Simulation summary

A substitutional Co impurity at the Si site (Co_Si) in Ag2SiSe3 [Cmc21] was studied in the study of a defect (r²SCAN+rVV10, against HSE06's band edges), where its ΔH_f of the defect at E_F = E_VBM + E_g/2 in its most favorable growth limit equals 0.58 eV. Within the study of a defect (r²SCAN, against HSE06's band edges), a Cd interstitial (Cd_i) in CuHg2AlSe4 [I-4] is found to have a ΔH_f of the defect at E_F = E_VBM + E_g/2 in its most favorable growth limit of 1.28 eV and an interstitial E_f at E_F = E_g/2 (elemental chemical potential) of 0.27 eV. A substitutional Fe impurity at the In site (Fe_In) in stannite CuZn2InS4 was studied in the study of a defect (r²SCAN, against HSE06's band edges), where its ΔH_f of the defect at E_F = E_VBM + E_g/2 in its most favorable growth limit equals 0.38 eV. W on V's site in Zn6VO4(PO4)3 [P1] was studied in the study of a defect (r²SCAN, against HSE06's band edges, with one trapped carrier's self-interaction removed), where its ΔH_f of the defect at E_F = E_VBM + E_g/2 in its most favorable growth limit equals 0.50 eV. Interstitial Pd in trigonal Te [P3121] was studied in the study of a defect (r²SCAN+rVV10, against HSE06's band edges), where its ΔH_f of the defect at E_F = E_VBM + E_g/2 in its most favorable growth limit equals 1.35 eV and its interstitial E_f at E_F = E_g/2 (elemental chemical potential) equals 0.31 eV. Within the study of a defect (r²SCAN, against HSE06's band edges), a substitutional Ge impurity at the S site (Ge_S) in ordered CuIn0.5Al0.5Se0.5S1.5 [P1] is found to have a ΔH_f of the defect at E_F = E_VBM + E_g/2 in its most favorable growth limit of 2.19 eV and a defect formation energy E_f (most stable site, E_F at mid-gap, growth conditions favoring the defect) of 2.18 eV. C on Se's site in monoclinic As2Se3 [P21/c] was studied in the study of a defect (r²SCAN+rVV10, against HSE06's band edges), where its ΔH_f of the defect at E_F = E_VBM + E_g/2 in its most favorable growth limit equals 2.81 eV. Ti on Sn's site in Be2Sn2AsP3 [C2] was studied in the study of a defect (r²SCAN, against HSE06's band edges), where its ΔH_f of the defect at E_F = E_VBM + E_g/2 in its most favorable growth limit equals 1.64 eV and its defect formation energy E_f (most stable site, E_F at mid-gap, growth conditions favoring the defect) equals 1.64 eV. A H interstitial (H_i) in ordered Mg0.5Hg0.5SiAs2 [I-4] was studied in the study of a defect (r²SCAN, against HSE06's band edges), where its ΔH_f of the defect at E_F = E_VBM + E_g/2 in its most favorable growth limit equals 1.39 eV. Within the study of a defect (r²SCAN+rVV10, against HSE06's band edges), interstitial Cd in CdGa4Sb4S [R3m] is found to have a ΔH_f of the defect at E_F = E_VBM + E_g/2 in its most favorable growth limit of 2.05 eV and an interstitial E_f at E_F = E_g/2 (elemental chemical potential) of 2.05 eV. Within the study of a defect (r²SCAN, against HSE06's band edges), a substitutional Cr impurity at the Al site (Cr_Al) in YAl3N4 [Cm] is found to have a ΔH_f of the defect at E_F = E_VBM + E_g/2 in its most favorable growth limit of 0.68 eV. A substitutional Sb impurity at the As site (Sb_As) in uzonite (As4S5) was studied in the study of a defect (r²SCAN+rVV10, against HSE06's band edges), where its ΔH_f of the defect at E_F = E_VBM + E_g/2 in its most favorable growth limit equals 0.23 eV. A substitutional C impurity at the P site (C_P) in ZnAlPSe [R3m] was studied in the study of a defect (r²SCAN, against HSE06's band edges), where its ΔH_f of the defect at E_F = E_VBM + E_g/2 in its most favorable growth limit equals 1.21 eV. Within the study of a defect (r²SCAN+rVV10, against HSE06's band edges), a substitutional Cd impurity at the In site (Cd_In) in AgMg2InTe4 [I-42m] is found to have a ΔH_f of the defect at E_F = E_VBM + E_g/2 in its most favorable growth limit of 0.29 eV. A substitutional Ag impurity at the Mg site (Ag_Mg) in ordered Mg0.2Zn0.8Te [P3m1] was studied in the study of a defect (r²SCAN+rVV10, against HSE06's band edges, with one trapped carrier's self-interaction removed), where its ΔH_f of the defect at E_F = E_VBM + E_g/2 in its most favorable growth limit equals -0.02 eV. Interstitial Cl in BiTaO4 [P-1] was studied in the study of a defect (r²SCAN, against HSE06's band edges), where its ΔH_f of the defect at E_F = E_VBM + E_g/2 in its most favorable growth limit equals 2.71 eV and its interstitial E_f at E_F = E_g/2 (elemental chemical potential) equals 1.51 eV. A substitutional As impurity at the Te site (As_Te) in ordered Cd0.875Zn0.125Te [F-43m] was studied in the study of a defect (r²SCAN+rVV10, against HSE06's band edges), where its ΔH_f of the defect at E_F = E_VBM + E_g/2 in its most favorable growth limit equals 0.47 eV. Interstitial C in Ca6Si2O [P21/c] was studied in the study of a defect (r²SCAN, against HSE06's band edges), where its ΔH_f of the defect at E_F = E_VBM + E_g/2 in its most favorable growth limit equals 0.53 eV and its interstitial E_f at E_F = E_g/2 (elemental chemical potential) equals 0.06 eV. An Ag interstitial (Ag_i) in SrMg2O3 [Immm] was studied in the study of a defect (r²SCAN, against HSE06's band edges, with one trapped carrier's self-interaction removed), where its ΔH_f of the defect at E_F = E_VBM + E_g/2 in its most favorable growth limit equals 4.20 eV and its interstitial E_f at E_F = E_g/2 (elemental chemical potential) equals 4.20 eV. Interstitial Ni in Ag2GeTe2S [Cmc21] was studied in the study of a defect (r²SCAN+rVV10, against HSE06's band edges), where its ΔH_f of the defect at E_F = E_VBM + E_g/2 in its most favorable growth limit equals 1.42 eV and its interstitial E_f at E_F = E_g/2 (elemental chemical potential) equals 0.69 eV. A substitutional C impurity at the N site (C_N) in ordered In0.25Al0.75N [Cm] was studied in the study of a defect (r²SCAN, against HSE06's band edges), where its ΔH_f of the defect at E_F = E_VBM + E_g/2 in its most favorable growth limit equals 4.03 eV. Within the study of a defect (r²SCAN, against HSE06's band edges), Cl on Si's site in 4H-SiC [P63mc] is found to have a ΔH_f of the defect at E_F = E_VBM + E_g/2 in its most favorable growth limit of 9.34 eV and a defect formation energy E_f (most stable site, E_F at mid-gap, growth conditions favoring the defect) of 9.34 eV. Within the study of a defect (r²SCAN, against HSE06's band edges, with one trapped carrier's self-interaction removed), a H interstitial (H_i) in BaSb2O6 [P-31m] is found to have a ΔH_f of the defect at E_F = E_VBM + E_g/2 in its most favorable growth limit of 0.06 eV. Interstitial H in Cu2HfTe3 [C2/m] was studied in the study of a defect (r²SCAN+rVV10, against HSE06's band edges), where its ΔH_f of the defect at E_F = E_VBM + E_g/2 in its most favorable growth limit equals 1.56 eV.